Computed values

bare Ru(0001) slab, Cl atom (in AlCl2; bonded to Al) of reacted AlCl3 (split into AlCl2 (on Ru) and Cl (on Ru)), coverage 0.99 per nm² by RPBE ΔSCF on r2SCAN+rVV10 geometries (remark: its lab check passed, but had no case like this; other products may be lower) -> Cl 2p3/2 binding energy (referenced to the Fermi level, calibrated to one measured line) 198.40 eV
α-cristobalite SiO2(101) with 4.9 single silanols per nm², Cl atom (in Cl2H3HfN2; bonded to Hf; one of 2 alike) of the adsorbed product of the step O-HfCl3* + N2H4 → O-HfCl2(NHNH2)* + HCl (earlier: HfCl4 binds at O-H and loses Cl as HCl), coverage 0.61 per nm² by PBEsol ΔSCF on r2SCAN+rVV10 geometries (remark: its lab check passed, but had no case like this; the product may have lower forms) -> binding energy E_b of the chlorine 2p3/2 level with respect to the vacuum level of the surface without adsorbates (calibrated to one measured line) 204.49 eV
p(2×1)-O/Mo(110) (0.5 ML, threefold hollow), Cl atom (bonded to Ta; Cl-Ta 2.26 Å; one of 2 alike) of intact adsorbed TaCl5, coverage 0.89 per nm² by PBEsol ΔSCF on r2SCAN+rVV10 geometries (remark: its lab check passed, but had no case like this; at best metastable, as a reacted form is lower) -> Cl 2p3/2 binding energy (referenced to the Fermi level, calibrated to one measured line) 198.92 eV
bare Ir(111) slab, Cl atom (in Cl2Ti; bonded to Ti) of the adsorbed product of the step TiCl3* → TiCl2* + Cl* (earlier: TiCl4 dissociates at its bond to Cl), coverage 0.98 per nm² by RPBE ΔSCF on r2SCAN+rVV10 geometries (remark: its lab check passed, but had no case like this; the product may have lower forms) -> Cl 2p3/2 binding energy (referenced to the Fermi level, calibrated to one measured line) 198.06 eV